Simulation summary

VO2 (No. 87) | r2SCAN with spin–orbit coupling | magnetization due to electron spin: 0.32 T
Y3Ni11Ge4 (No. 194) | r2SCAN | yttrium electric field gradient (Vzz): -2.00 ×10²¹ V/m² | EFG asymmetry parameter η at the Y site: 0.62
Ca2NBr (R-3m) | r2SCAN | energy separation ΔE to the next valence band: 0.00 eV
antiperovskite Tb3AlC | r2SCAN | reflectivity (450 nm): 58 % | reflectivity (550 nm): 48 % | reflectivity (633 nm): 47 % | reflectivity (650 nm): 46 %
LiLa2CuO2S2 (P-4m2) | r2SCAN | ab-plane effective electron mass: 0.52 m₀ | electron m* (∥ c): 14 m₀
NaAgUS3 (No. 11) | r2SCAN | number of 4d electrons per silver atom in filled states: 9.8 | EF-referenced center of mass of the occupied Ag 4d partial DOS: -4.31 eV | number of 6d electrons per uranium atom in filled states: 2.4 | number of 5f electrons per uranium atom in filled states: 2.9 | EF-referenced center of mass of the occupied U 5f partial DOS: -1.22 eV | number of 3p electrons per sulfur atom in filled states: 4.7
MgInAlF6 (No. 149) | r2SCAN | average volume of magnesium atoms by Bader partitioning: 4.5 Å³ | average volume of indium atoms by Bader partitioning: 31.4 Å³ | average volume of aluminum atoms by Bader partitioning: 3.0 Å³ | average volume of fluorine atoms by Bader partitioning: 15.6 Å³
Ag3PS3 (C2/c) | r2SCAN | cell volume per atom: 21.2 Å3/atom
NaAgSn2I6 (No. 146) | r2SCAN+rVV10 | cell volume per atom: 37.6 Å3/atom
Ac2Fe2Ge2N (No. 12) | r2SCAN | orbital-resolved DOS at EF for Ac 6d (eV⁻¹ per Ac atom): 0.27 | orbital-resolved DOS at EF for Ac 5f (eV⁻¹ per Ac atom): 0.051 | orbital-resolved DOS at EF for Fe 3d (eV⁻¹ per Fe atom): 0.29 | orbital-resolved DOS at EF for Ge 4s (eV⁻¹ per Ge atom): 0.011 | orbital-resolved DOS at EF for Ge 4p (eV⁻¹ per Ge atom): 0.12 | orbital-resolved DOS at EF for N 2p (eV⁻¹ per N atom): 0.052
C12H8ClNO2S2 (No. 2) | r2SCAN+rVV10 | me* at 10° from [110]: 3.7 m₀ | me* at 17° from [1−10]: 14 m₀
C17H8F3N5 (No. 2) | r2SCAN+rVV10 shifted to the HSE06 gap | direct absorption onset at α = 10 μm⁻¹: 1.56 eV | photovoltaic efficiency limit of a 0.5 μm film from direct optical transitions: 21.7 %
RbO2H2F (P-421m) | r2SCAN | number of 2p electrons per fluorine atom in filled states: 5.7 | centroid of the occupied F 2p PDOS (E_VBM = 0): -1.88 eV
Ca3Au3Al8 (No. 12) | r2SCAN | second-order elastic constant C46: -9.9 GPa
La3GaO (No. 123) | r2SCAN | second-order elastic constant C11: 79.8 GPa | second-order elastic constant C12: 55.8 GPa | second-order elastic constant C13: 49.0 GPa | second-order elastic constant C33: 59.1 GPa | second-order elastic constant C44: 40.1 GPa | second-order elastic constant C66: 21.2 GPa
ZnMnIn4Se8 (No. 81) | r2SCAN+rVV10 | number of 3d electrons per zinc atom in filled states: 10 | centroid of the occupied Zn 3d PDOS (E_VBM = 0): -6.40 eV | number of 3d electrons per manganese atom in filled states: 5.3 | centroid of the occupied Mn 3d PDOS (E_VBM = 0): -2.51 eV | number of 5s electrons per indium atom in filled states: 1.0 | centroid of the occupied In 5s PDOS (E_VBM = 0): -5.96 eV
Al(C4O4)(OH)·3H2O (No. 2) | r2SCAN+rVV10 | shortest H–O bond length: 0.98 Å | shortest C–O bond length: 1.24 Å | shortest Al–O bond length: 1.87 Å
Cr2SbS2 (P21/m), 121Sb Mössbauer spectrum | r2SCAN | δIS (Sb, rel. to InSb): -0.66 mm/s | eQV_zz(Sb): 10.29 mm/s | antimony electric field gradient (Vzz): -23.5 ×10²¹ V/m² | EFG asymmetry parameter η at the Sb site: 0.08
Mg6PtSn2 (No. 71) | r2SCAN | σ_abs/V for a small spherical nanoparticle in water at λ = 400–700 nm: 18 μm²/μm³ | σ_abs/V for a small spherical nanoparticle in water at λ = 700–1350 nm: 6.6 μm²/μm³
Ba2GaN (No. 62) | r2SCAN+rVV10 | real part of the dielectric function at 633 nm: 4.4 | imaginary part of the dielectric constant at a wavelength of 633 nm: 6.3
CaPdAuBi (F-43m) | r2SCAN | plasma frequency: 4.37 eV | root-mean-square Fermi velocity: 7.17 ×10⁵ m/s | ρλ: 19.0 ×10⁻¹⁶ Ω m²
Nb3Fe8Ga (R3m) | r2SCAN | volume magnetization μ0M: 1.16 T | spin polarization P at the Fermi energy: 26 %
WBe22 (No. 227) | r2SCAN | interband imaginary permittivity ε″ at 3 eV: 15 | interband imaginary permittivity ε″ at 5 eV: 12
Ti3Zn2Al (No. 123) | r2SCAN (remark: metallic, and in good metals electrons carry most of the heat) | electronic thermal conductivity from the Wiedemann–Franz law at 300 K: 24 W/m·K | Pugh's ductility index (B/G): 1.60 | longitudinal sound velocity: 6.31 km/s | S-wave velocity VS: 3.69 km/s | Debye sound velocity vD: 4.09 km/s | θD: 487 K | κ_min: 1.2 W/m·K